{"formula": "Au(111)/Cu(111) interface between fcc Au and fcc Cu", "case": "written bottom/top, 3:4 surface unit cells matched, mismatch strain up to 0.1%, each crystal twisted by 30° from the previous one (close-packed rows)", "xc": "RPBE", "remark": "the same calculation in r2SCAN missed its lab check; an idealized interface", "work of adhesion (between the lower Au and the upper Cu) [J/m²]": 1.48}
{"formula": "diamond cubic Si", "sg": "Fd-3m", "case": "Al on Si's site next to interstitial Co, charge 0, spin 1, about C3v symmetry, nucleus: Si with 4 Si at 2.35 to 2.36 Å, 4.48 Å from the atom with the most spin, mean of 6 alike", "xc": "HSE06", "remark": "the isotropic part lacks core polarization", "principal ²⁹Si hyperfine value (smallest in size) [MHz]": -4.13, "principal ²⁹Si hyperfine value (middle in size) [MHz]": -4.34, "principal ²⁹Si hyperfine value (largest in size) [MHz]": -5.64}
{"formula": "amorphous Al2O3 with 7.2×10¹⁴ OH/cm²", "case": "RuO4 adsorbed, 1.11 nm² periodic slab model", "xc": "rev-vdW-DF2//r2SCAN+rVV10", "remark": "not checked against measurements; includes a surface proton's move; one patch of a glass that a learned potential made; the slab has a lower form", "molecular adsorption energy (negative if bound) [eV]": -0.70}
{"formula": "pristine Mo(110)", "case": "reaction MoCl5 → MoCl4* + Cl* at a full inhibitor layer of N,N-dimethylaniline (bound by PhNMe2 → C8H10N* + ½ H2; 2.0 per nm²), less one molecule per cell,, 1.54 nm² surface unit cell, gas-phase pressure of 10 Pa", "xc": "transition-state theory on rev-vdW-DF2//r2SCAN+rVV10", "remark": "not checked against measurements; an upper limit; with estimated vibrations", "log10 of the reaction probability per collision (400 °C)": 0.0}
{"formula": "dissociation step Al(CH3CH(CH2)CH3)3Cl(ad) → Al(CH3CH(CH2)CH3)3(ad) + Cl(ad) on the Al/Co-terminated CoAl(110) slab", "xc": "harmonic transition-state theory on rev-vdW-DF2", "remark": "this method missed its lab check on barriers; the program warned about an electronic state; the barrier may be too low, as DFT didn't follow the whole path", "log10 of the forward rate constant in s⁻¹ (200 °C)": 10.2, "log10 of the forward rate constant in s⁻¹ (300 °C)": 10.7, "log10 of the forward rate constant in s⁻¹ (400 °C)": 11.0, "log10 of the backward rate constant in s⁻¹ (300 °C, per site at unit coverages)": 6.0}
{"formula": "quartz (O2Si)", "sg": "P3_221, No. 154", "case": "Ir interstitial (Ir(i)), N↑ − N↓ equivalent to 2 μB at q = +1 and 1 μB at q = 0, higher-lying local minimum at q = +1", "xc": "HISS", "remark": "from an extrapolated curve; such barriers missed their lab check, and real ones can be far lower", "classical capture barrier from the configuration-coordinate curves (electron capture at charge +1) [eV]": 2.00}
{"formula": "Fd-3m germanium host with indium impurities at 3.12% occupancy of the Ge site (1.4×10²¹ cm⁻³)", "case": "periodic arrangement of neutral dopant atoms, undoped bulk r2SCAN cell dimensions, without spin-orbit coupling, E_CBM evaluated at L", "xc": "LAK on r2SCAN geometries", "remark": "the same calculation in HSE06 missed its lab check", "calculated change in the band gap (undoped host with as many holes in jellium) [eV]": 0.007, "rise of the absorption edge (undoped host with as many holes in jellium) [eV]": 0.881, "optical effective mass (undoped host with as many holes in jellium) [m_e]": 0.329, "unscreened plasma energy (undoped host with as many holes in jellium) [eV]": 2.39}
{"formula": "a shorted capacitor of wurtzite Al0.67Sc0.33N (0001) between Pt(111) electrodes", "case": "8 cation planes thick, ordered alloy with zigzag chains of the rarer cation, fcc Pt strained to fit the film, abrupt single-domain model, with 2/3 N added for each outermost cation at its top interface, polarized toward the top interface", "xc": "TASK on r2SCAN+rVV10 geometries", "remark": "not checked against measurements", "out-of-plane electric field in the film (negative if it opposes the polarization) [MV/cm]": 2.5}
{"formula": "low-density a-InGaZnO4 model with ρ = 5.24 g·cm⁻³", "case": "Ga atom (neighbours O at 1.80, 1.82, 1.91 and 1.92 Å; nearest metal In at 3.10 Å; 4.67 Å from the defect) at an O vacancy (charge +1; the missing O was bonded to 1 In, 1 Ga and 2 Zn; nearest metals In at 1.9 Å, Zn at 2.3 Å, Zn at 2.4 Å, Ga at 2.7 Å and Zn at 3.6 Å)", "xc": "LAK on r2SCAN geometries", "remark": "not checked against measurements; a learned potential made the glass; the isotropic part lacks core polarization; this form is never the stable one in HSE06", "isotropic ⁶⁹Ga hyperfine coupling [MHz]": 84.0, "principal ⁶⁹Ga hyperfine value (smallest in size) [MHz]": 80.6, "principal ⁶⁹Ga hyperfine value (middle in size) [MHz]": 81.1, "principal ⁶⁹Ga hyperfine value (largest in size) [MHz]": 90.5}
{"formula": "(100) surface of β-ZrF4 with one ZrF4 unit added", "case": "reaction Zr(hfac)2* + F* + Hhfac(g) → Zr(hfac)3* + HF(g) at the added Zr atom (originally bonded to 6 F), in-plane supercell area: 1.54 nm2", "xc": "ωB97M-V//r2SCAN+rVV10", "remark": "not checked against measurements; crowded by its periodic images", "reaction energy of the ligand's uptake [eV]": -0.32}
{"formula": "hydroxylated m-ZrO2(-111) with 4.5 × 10¹⁴ bridging OH/cm²", "case": "reaction Ru(EtCp)2 → Ru(EtCp)* + EtCp* (Ru(EtCp)2 = bis(ethylcyclopentadienyl)ruthenium), 1.33 nm² periodic slab model", "xc": "r2SCAN+rVV10", "remark": "not checked against measurements", "reaction energy (from the separated reactants to the adsorbed products) [eV]": 0.83}
{"formula": "reaction AlH3(N(CH3)3)* → AlH3* + N(CH3)3* on Al-terminated θ-CuAl2(001) precovered with 2.2 dmap per nm²", "case": "1.83 nm² cell, dmap: 1-dimethylamino-2-propoxide", "xc": "harmonic transition-state theory on rev-vdW-DF2", "remark": "this method missed its lab check on clean surfaces' barriers; the surface itself rearranges; no saddle, and the path may rise further; may be too fast, as any rise to the separated fragments isn't counted", "log10 of the forward rate constant in s⁻¹ (200 °C)": 12.2, "log10 of the forward rate constant in s⁻¹ (300 °C)": 12.5, "log10 of the forward rate constant in s⁻¹ (400 °C)": 12.8, "log10 of the reaction probability per collision from the gas (300 °C, if the layer doesn't block it)": 0.0}